r²SCAN run on β-Ga2O3, complex of Mg on the Ga site and a native Ga interstitial, charge 0, on the Ga site with 6 O at 1.94 to 2.08 Å (remark: such values missed their lab check) finished: O 1s initial-state CLS (binding-energy scale, perfect-crystal reference) of one atom at a distance of 4.3 Å from the defect centre = 0.07 eV, O 1s initial-state CLS (binding-energy scale, perfect-crystal reference) of one atom at a distance of 5.3 Å from the defect centre = -0.35 eV
r²SCAN run on hafnium zirconium oxide (HfZrO4) [No. 7], complex of La on the Hf site and Y on the Zr site, polar orthorhombic phase, Hf and Zr in alternate (001) planes, charge 0 (remark: such values missed their lab check) finished: oxygen 1s initial-state core-level shift (CLS) in binding energy with respect to the pristine crystal, for the one atom with the lower value among 2 inequivalent types 3.2 Å from the center of the defect = -0.25 eV, initial-state chemical shift of the oxygen 1s binding energy, referenced to the perfect lattice, for the atom with the higher value of 2 distinct kinds lying 3.2 Å from the centre of the defect = 0.37 eV, O 1s initial-state CLS (binding-energy scale, perfect-crystal reference) of one atom at a distance of 3.3 Å from the defect centre = 3.10 eV, O 1s initial-state CLS (binding-energy scale, perfect-crystal reference) of one atom at a distance of 3.5 Å from the defect centre = 0.01 eV, O 1s initial-state CLS (binding-energy scale, perfect-crystal reference) of one atom at a distance of 3.9 Å from the defect centre = -0.20 eV, oxygen 1s initial-state core-level shift (CLS) in binding energy with respect to the pristine crystal, for the one atom with the lower value among 2 inequivalent types 4.0 Å from the center of the defect = -0.37 eV
r²SCAN run on monoclinic HfO2 [P21/c], F on O's site next to Y on Hf's site, charge 0, on the O site with 3 Hf at 2.04 to 2.14 Å (remark: such values missed their lab check) finished: O 1s initial-state CLS (binding-energy scale, perfect-crystal reference) of one atom at a distance of 2.2 Å from the defect centre = -0.06 eV, initial-state O 1s core-level binding-energy shift relative to the perfect crystal, averaged over 2 atoms 2.3 Å from the defect center = -0.28 eV, O 1s initial-state CLS (binding-energy scale, perfect-crystal reference) of one atom at a distance of 2.7 Å from the defect centre = -0.26 eV, O 1s initial-state CLS (binding-energy scale, perfect-crystal reference) of one atom at a distance of 2.9 Å from the defect centre = -0.20 eV, O 1s initial-state CLS (binding-energy scale, perfect-crystal reference) of one atom at a distance of 3.1 Å from the defect centre = 0.08 eV, oxygen 1s initial-state core-level shift (CLS) in binding energy with respect to the pristine crystal, for the one atom with the lower value among 2 inequivalent types 3.3 Å from the center of the defect = -0.09 eV
r²SCAN run on monoclinic ZrO2 [No. 14], complex of Sr on the Zr site and Ti on the Zr site, charge -2 (remark: such values missed their lab check) finished: O 1s initial-state CLS (binding-energy scale, perfect-crystal reference) of one atom at a distance of 4.3 Å from the defect centre = -0.72 eV